Calculated properties

DFT-r2SCAN run on orthorhombic SrHfCu₁₀ intermetallic [Pmmm] finished: NN Cu–Cu separation = 2.40 Å, dNN(Hf–Cu) = 2.75 Å, dNN(Sr–Cu) = 2.97 Å
r2SCAN+rVV10 run on rhombohedral AcHI [R3̄m] finished: dNN(Ac–H) = 2.52 Å, dNN(Ac–I) = 3.36 Å
r2SCAN+U run on monoclinic CoPO₄ [P2₁/c] finished: dNN(P–O) = 1.53 Å, dNN(Co–O) = 1.81 Å
DFT-r2SCAN run on tetragonal Sc₄FeCo₃ intermetallic [I4/mmm] finished: dNN(Sc–Co) = 2.71 Å, dNN(Sc–Fe) = 2.76 Å